Simulation summary

| Crystal | Space group | Case | Functional | Remark | Quadrupole coupling eQVzz/h of ⁹¹Zr [MHz] |
|---|---|---|---|---|---|
| monoclinic ZrO2 | P21/c | C on O's site next to Cl on O's site, charge 0, spin 1/2, on the O site with 4 Zr at a mean 2.21 Å and the O site with 3 Zr at a mean 2.09 Å, about C1 symmetry, nucleus: Zr with 6 O at 2.03 to 2.22 Å and 1 Cl at 2.44 Å, 4.71 Å from the atom with the most spin | DD-PBE0 on HSE06 geometries | this charge is never the stable one; the sign means little, as η is near 1 | -23.4 |